LDA predicts that cubic Li2RhGa intermetallic (F-43m) ((001) biaxial strain, ε = -1.5%) has a DOS near E_F (about ±0.2 eV) of 0.323 states/eV per atom and a mean carrier speed at the Fermi energy of 7.798 10⁵ m/s. PBE predicts that orthorhombic zirconium niobium nitride (ZrNbN2) (Pmm2) (at the lattice parameters of TaNbN2) has a DOS near E_F (about ±0.2 eV) of 0.472 states/eV per atom and a mean carrier speed at the Fermi energy of 3.654 10⁵ m/s. rev-vdW-DF2 gives tetragonal iron selenide (FeSe) (P4/nmm) (ε_[110] = +1.5%, uniaxial) (remark: doubtful) a DOS near E_F (about ±0.2 eV) of 0.736 states/eV per atom, a mean carrier speed at the Fermi energy of 2.466 10⁵ m/s, an elastic strain energy of 1.783 meV/atom and a tension-positive uniaxial stress of 2.065 GPa. rev-vdW-DF2 predicts that hexagonal vanadium zirconium selenide (VZrSe4) (P-6m2) (at the lattice parameters of VReSe4) has a DOS near E_F (about ±0.2 eV) of 0.430 states/eV per atom, a near-E_F spin polarization of -17.49 % and a maximum spin magnetic moment on a single atom of 0.839 μ_B. rev-vdW-DF2 gives hexagonal B1 N1 (P-6m2) a DOS near E_F (about ±0.2 eV) of 0.218 states/eV per atom, a mean carrier speed at the Fermi energy of 8.618 10⁵ m/s and an energy relative to the P63/mmc phase of 2533 meV/atom. AM05 gives C40 NbSi2 (P6422) a DOS near E_F (about ±0.2 eV) of 0.391 states/eV per atom. optB88-vdW predicts that alpha-Ti (2 GPa) has a DOS near E_F (about ±0.2 eV) of 1.052 states/eV per atom, a mean carrier speed at the Fermi energy of 2.791 10⁵ m/s and an enthalpy relative to the P6/mmm phase of 11.60 meV/atom. PBEsol gives CuZnO2 (P3m1) a DOS near E_F (about ±0.2 eV) of 0.659 states/eV per atom and a mean carrier speed at the Fermi energy of 2.167 10⁵ m/s. revTPSS gives Si2CGe (P3m1) (at 6 GPa) a DOS near E_F (about ±0.2 eV) of 0.266 states/eV per atom and a mean carrier speed at the Fermi energy of 6.672 10⁵ m/s. PBE predicts that L10 NiFe (P4/mmm) has a DOS near E_F (about ±0.2 eV) of 0.638 states/eV per atom, a mean carrier speed at the Fermi energy of 4.685 10⁵ m/s, a near-E_F spin polarization of -44.29 %, a maximum spin magnetic moment on a single atom of 2.633 μ_B and an energy relative to the P4mm phase of -32.91 meV/atom. In the lab, Fe0.5Ni0.5 (alloy, Fm-3m) shows an ordered moment of 2.6 μB (for Fe, neutron diffraction and magnetometry). GFN1-xTB (tight binding) predicts that hexagonal B3 Fe1 N4 (P-6m2) (0.5 GPa) has a DOS near E_F (about ±0.2 eV) of 0.139 states/eV per atom. SCAN gives Ta (Im-3m) a DOS near E_F (about ±0.2 eV) of 1.276 states/eV per atom, a mean carrier speed at the Fermi energy of 6.389 10⁵ m/s, a shear modulus (VRH average) of 59.89 GPa, a Hill-averaged Young's modulus of 164.2 GPa, an elastic stiffness coefficient c11 of 295.4 GPa and an elastic stiffness coefficient c12 of 170.1 GPa. Experiment gives it a shear modulus of 69 GPa (bcc (A2)), a Young's modulus of 186 GPa (bulk), a C11 of 267 GPa (single crystal, 300 K) and a C12 of 154.5 GPa (bcc, 298 K). TPSS predicts that Cd2SeTe (P4/nmm) (started as P4/nmm) has a DOS near E_F (about ±0.2 eV) of 0.275 states/eV per atom. PBE predicts that orthorhombic Hf1 N5 Nb2 Ta1 Zr1 (Imm2) has a DOS near E_F (about ±0.2 eV) of 0.391 states/eV per atom. PBE predicts that tetragonal calcium nickel phosphide (CaNi2P2) (I4/mmm) has a DOS near E_F (about ±0.2 eV) of 0.430 states/eV per atom. r2SCAN gives orthorhombic NbWMo3 intermetallic (Fmm2) ((001) biaxial strain, ε = +2%) a DOS near E_F (about ±0.2 eV) of 0.479 states/eV per atom. PBE gives tetragonal titanium tungsten nitride (TiWN2) (P4/mmm) a DOS near E_F (about ±0.2 eV) of 0.506 states/eV per atom. PBE gives trigonal AgCuAl2 intermetallic (P-3m1) a DOS near E_F (about ±0.2 eV) of 0.386 states/eV per atom and a mean carrier speed at the Fermi energy of 10.04 10⁵ m/s. PBEsol predicts that orthorhombic Cu1 F4 Sb1 (Cmmm) (8 GPa) (remark: doubtful) has a DOS near E_F (about ±0.2 eV) of 0.472 states/eV per atom. WC predicts that cubic iridium silicide (IrSi) (P2_13) (at the lattice parameters of CoSi) has a DOS near E_F (about ±0.2 eV) of 0.066 states/eV per atom. LAK predicts that SrRu2TiO6 (P4/mmm) has a DOS near E_F (about ±0.2 eV) of 0.548 states/eV per atom, a near-E_F spin polarization of -44.65 % and a maximum spin magnetic moment on a single atom of 1.065 μ_B. r2SCAN gives tetragonal ordered In0.5Ga0.5Te (P4/mmm) a DOS near E_F (about ±0.2 eV) of 0.428 states/eV per atom and a mean carrier speed at the Fermi energy of 8.370 10⁵ m/s. LDA predicts that tetragonal praseodymium iron gallium phosphide (PrFe2GaP) (I4mm) (remark: doubtful) has a DOS near E_F (about ±0.2 eV) of 0.694 states/eV per atom. PBE predicts that CoPtGeSi (Pmn21) has a DOS near E_F (about ±0.2 eV) of 0.210 states/eV per atom.